Calculated properties

r²SCAN+rVV10 gives Ba4SbAs2 [I-42d] a C_abs/V of a small sphere in water (400–700 nm) of 11 μm²/μm³ and a C_abs/V of a small sphere in water (700–1350 nm) of 7.8 μm²/μm³.
r2SCAN meta-GGA gives AgIn3Sn2S8 [R3m] a C_abs/V of a small sphere in water (400–700 nm) of 5.2 μm²/μm³ and a C_abs/V of a small sphere in water (700–1350 nm) of 3.4 μm²/μm³.
r²SCAN+rVV10 gives KPb2Cl6 [P42/mnm] a C_abs/V of a small sphere in water (400–700 nm) of 5.7 μm²/μm³ and a C_abs/V of a small sphere in water (700–1350 nm) of 3.6 μm²/μm³.
r2SCAN meta-GGA predicts that monoclinic Hf4Ni3Ir [Pm, no. 6] has a C_abs/V of a small sphere in water (400–700 nm) of 14 μm²/μm³ and a C_abs/V of a small sphere in water (700–1350 nm) of 5.3 μm²/μm³.
r2SCAN meta-GGA gives MnFeZn2 [Cmmm] a C_abs/V of a small sphere in water (400–700 nm) of 21 μm²/μm³ and a C_abs/V of a small sphere in water (700–1350 nm) of 5.7 μm²/μm³.
r2SCAN meta-GGA gives cubic Sr3Pt4Sn4 [I-43m, no. 217] a C_abs/V of a small sphere in water (400–700 nm) of 25 μm²/μm³ and a C_abs/V of a small sphere in water (700–1350 nm) of 4.9 μm²/μm³.
r2SCAN meta-GGA predicts that tetragonal SrMgGe [P4/nmm, no. 129] has a C_abs/V of a small sphere in water (400–700 nm) of 9.2 μm²/μm³ and a C_abs/V of a small sphere in water (700–1350 nm) of 1.2 μm²/μm³.
r2SCAN meta-GGA predicts that monoclinic MgSc2TaN4 [P2/m, no. 10] has a C_abs/V of a small sphere in water (400–700 nm) of 6.6 μm²/μm³ and a C_abs/V of a small sphere in water (700–1350 nm) of 27 μm²/μm³.
r2SCAN meta-GGA predicts that tetragonal Ba2AgAu4Zn3 [P-4m2, no. 115] has a C_abs/V of a small sphere in water (400–700 nm) of 24 μm²/μm³ and a C_abs/V of a small sphere in water (700–1350 nm) of 5.5 μm²/μm³.
r2SCAN meta-GGA predicts that tetragonal LaPdZnGe2 [I-4m2, no. 119] has a C_abs/V of a small sphere in water (400–700 nm) of 14 μm²/μm³ and a C_abs/V of a small sphere in water (700–1350 nm) of 5.7 μm²/μm³.
r2SCAN meta-GGA gives tetragonal Sr2RuCuN [P4/mmm, no. 123] a C_abs/V of a small sphere in water (400–700 nm) of 29 μm²/μm³ and a C_abs/V of a small sphere in water (700–1350 nm) of 7.1 μm²/μm³.
r2SCAN meta-GGA predicts that orthorhombic Mg2ZrPd2 [Cmmm, no. 65] has a C_abs/V of a small sphere in water (400–700 nm) of 23 μm²/μm³ and a C_abs/V of a small sphere in water (700–1350 nm) of 4.5 μm²/μm³.
r2SCAN meta-GGA gives monoclinic Y2InGe [P21/m, no. 11] a C_abs/V of a small sphere in water (400–700 nm) of 14 μm²/μm³ and a C_abs/V of a small sphere in water (700–1350 nm) of 8.0 μm²/μm³.
r2SCAN meta-GGA predicts that tetragonal ScPd2Ag [P4/mmm, no. 123] has a C_abs/V of a small sphere in water (400–700 nm) of 10 μm²/μm³ and a C_abs/V of a small sphere in water (700–1350 nm) of 2.8 μm²/μm³.
r2SCAN meta-GGA predicts that SrSnN [P4/nmm] has a C_abs/V of a small sphere in water (400–700 nm) of 37 μm²/μm³ and a C_abs/V of a small sphere in water (700–1350 nm) of 3.6 μm²/μm³.
r2SCAN meta-GGA predicts that tetragonal Y2PdCu [P4/mmm, no. 123] has a C_abs/V of a small sphere in water (400–700 nm) of 32 μm²/μm³ and a C_abs/V of a small sphere in water (700–1350 nm) of 7.1 μm²/μm³.
r2SCAN meta-GGA predicts that tetragonal Ta5Mn [P4/mmm, no. 123] has a C_abs/V of a small sphere in water (400–700 nm) of 13 μm²/μm³ and a C_abs/V of a small sphere in water (700–1350 nm) of 5.1 μm²/μm³.
r2SCAN meta-GGA predicts that HfIrPdZn [F-43m] has a C_abs/V of a small sphere in water (400–700 nm) of 19 μm²/μm³ and a C_abs/V of a small sphere in water (700–1350 nm) of 5.9 μm²/μm³.
r2SCAN meta-GGA gives hexagonal Zr3NiRhIrAl3 [P-6, no. 174] a C_abs/V of a small sphere in water (400–700 nm) of 13 μm²/μm³ and a C_abs/V of a small sphere in water (700–1350 nm) of 4.1 μm²/μm³.
r2SCAN meta-GGA gives hexagonal Mg3Ga [P63/mmc, no. 194] a C_abs/V of a small sphere in water (400–700 nm) of 6.4 μm²/μm³ and a C_abs/V of a small sphere in water (700–1350 nm) of 2.3 μm²/μm³.
r2SCAN meta-GGA gives Mg2Pd8P [P4/mmm] a C_abs/V of a small sphere in water (400–700 nm) of 17 μm²/μm³ and a C_abs/V of a small sphere in water (700–1350 nm) of 4.9 μm²/μm³.
r2SCAN meta-GGA predicts that tetragonal SrAu4GaAl8 [P4mm, no. 99] has a C_abs/V of a small sphere in water (400–700 nm) of 19 μm²/μm³ and a C_abs/V of a small sphere in water (700–1350 nm) of 5.3 μm²/μm³.
r2SCAN meta-GGA predicts that monoclinic ordered Ti2Te2.5S0.5 [C2/m, no. 12] has a C_abs/V of a small sphere in water (400–700 nm) of 16 μm²/μm³ and a C_abs/V of a small sphere in water (700–1350 nm) of 5.4 μm²/μm³.
r2SCAN meta-GGA predicts that Y3Mg3CuAgGa [P-6] has a C_abs/V of a small sphere in water (400–700 nm) of 24 μm²/μm³ and a C_abs/V of a small sphere in water (700–1350 nm) of 5.4 μm²/μm³.
r2SCAN meta-GGA gives YAuGa4 [Cmcm] a C_abs/V of a small sphere in water (400–700 nm) of 11 μm²/μm³ and a C_abs/V of a small sphere in water (700–1350 nm) of 3.4 μm²/μm³.
r2SCAN meta-GGA predicts that Ca2Cu15Al2 [R-3m] has a C_abs/V of a small sphere in water (400–700 nm) of 22 μm²/μm³ and a C_abs/V of a small sphere in water (700–1350 nm) of 2.2 μm²/μm³.
r2SCAN meta-GGA gives trigonal Ti2Ni4GaAl [P-3m1, no. 164] a C_abs/V of a small sphere in water (400–700 nm) of 10 μm²/μm³ and a C_abs/V of a small sphere in water (700–1350 nm) of 5.0 μm²/μm³.
r2SCAN meta-GGA gives tetragonal YTaPt6 [P4/mmm, no. 123] a C_abs/V of a small sphere in water (400–700 nm) of 6.6 μm²/μm³ and a C_abs/V of a small sphere in water (700–1350 nm) of 2.1 μm²/μm³.
r2SCAN meta-GGA gives cubic Sc2RhPd [Fm-3m, no. 225] a C_abs/V of a small sphere in water (400–700 nm) of 25 μm²/μm³ and a C_abs/V of a small sphere in water (700–1350 nm) of 7.3 μm²/μm³.
r2SCAN meta-GGA predicts that VRh6Zn [P4/mmm] has a C_abs/V of a small sphere in water (400–700 nm) of 7.0 μm²/μm³ and a C_abs/V of a small sphere in water (700–1350 nm) of 2.2 μm²/μm³.
r2SCAN meta-GGA gives Y5Ru4Ag [P4/mmm] a C_abs/V of a small sphere in water (400–700 nm) of 21 μm²/μm³ and a C_abs/V of a small sphere in water (700–1350 nm) of 7.3 μm²/μm³.
r2SCAN meta-GGA gives tetragonal Ti5NbRu4 [P4/mmm, no. 123] a C_abs/V of a small sphere in water (400–700 nm) of 7.7 μm²/μm³ and a C_abs/V of a small sphere in water (700–1350 nm) of 3.9 μm²/μm³.